First-principles data

In2Li3O6Tl (C2/m, monoclinic) | r2SCAN | electron effective mass m_e* along the b direction 0.34 m_e | m_e* at 7° from a 0.35 m_e | effective mass of electrons at an angle of 7° to the normal of the ab plane 0.41 m_e